Calculated properties

gas-phase reaction of AlH(CH$_{3}$)$_{2}$ with CH$_{3}$C(O)OH giving AlH(CH$_{3}$C(O)O)(CH$_{3}$) and CH$_{4}$ by CCSD(T)//ωB97X-D3(BJ) (remark: the same calculation in ωB97M-V missed its lab check on activation energies) → activation enthalpy at 298 K (from separated reactants, singlet path) -80.3 kJ/mol
exchange reaction BH(CH$_{3}$)$_{2}$(g) + SiH$_{4}$(g) → BH$_{2}$CH$_{3}$(g) + SiH$_{3}$CH$_{3}$(g) by r2SCAN-D4//ωB97X-D3(BJ) (remark: not checked against measurements) → activation enthalpy at 298 K (from separated reactants, singlet path) 83.0 kJ/mol
gas-phase proton-transfer reaction SiH(CH$_{3}$)$_{3}$ + CH$_{3}$CH$_{2}$OH → Si(CH$_{3}$)$_{3}$(OCH$_{2}$CH$_{3}$) + H$_{2}$ by PBE0-D3(BJ)//ωB97X-D3(BJ) (remark: the same calculation in ωB97M-V missed its lab check on activation energies) → activation enthalpy at 298 K (from separated reactants, singlet path) 132.3 kJ/mol
gas-phase abstraction Sc(Me-amd)3 + H → Sc(CH3NC(CH3)NCH2)(Me-amd)2 + H2, Me-amd: N,N'-dimethylacetamidinate by r2SCAN-D4//ωB97X-D3(BJ) (remark: the same calculation in ωB97M-V missed its lab check on activation energies) → activation enthalpy at 298 K (from separated reactants, doublet path) -25.4 kJ/mol
the gas-phase oxidative addition RhCp + HF → RhHCpF by ωB97M-V//ωB97X-D3(BJ) (remark: this method missed its lab check on activation energies) → activation enthalpy at 298 K (from separated reactants, triplet path) 50.6 kJ/mol
the gas-phase abstraction SiH2Cl2 + Br → SiHCl2 + HBr by ωB97M-V//ωB97X-D3(BJ) (remark: this method missed its lab check on activation energies; the saddle lies below the separated products) → activation enthalpy at 298 K (from separated reactants, doublet path) 26.3 kJ/mol
the gas-phase protolysis Pt(MeCp)(CH3)(NH2)2 + NH3 → Pt(MeCp)(NH2)3 + CH4 by ωB97M-V//ωB97X-D3(BJ) (remark: this method missed its lab check on activation energies) → activation enthalpy at 298 K (from separated reactants, singlet path) 199.0 kJ/mol
the gas-phase ligand exchange Mo((CH3)3CN)2(N(CH3)2)2 + SiH2Cl2 → Mo((CH3)3CN)2(N(CH3)2)Cl + SiH2ClN(CH3)2 by PBE0-D3(BJ)//ωB97X-D3(BJ) (remark: not checked against measurements) → activation enthalpy at 298 K (from separated reactants, singlet path) -3.7 kJ/mol
formation of Mo(CH$_{2}$CHCHCH$_{2}$)$_{2}$(C$_{2}$H$_{5}$)I from Mo(CH$_{2}$CHCHCH$_{2}$)$_{2}$ and CH$_{3}$CH$_{2}$I by gas-phase oxidative addition by PW6B95-D3(BJ)//ωB97X-D3(BJ) (remark: the same calculation in ωB97M-V missed its lab check on activation energies; backside and radical paths weren't searched) → activation enthalpy at 298 K (from separated reactants, singlet path) -5.9 kJ/mol
gas-phase proton-transfer reaction NbCl$_{5}$ + CH$_{3}$CH$_{2}$OH → Nb(CH$_{3}$CH$_{2}$O)Cl$_{4}$ + HCl by ωB97M-V//ωB97X-D3(BJ) (remark: this method missed its lab check on activation energies) → activation enthalpy at 298 K (from separated reactants, singlet path) -11.6 kJ/mol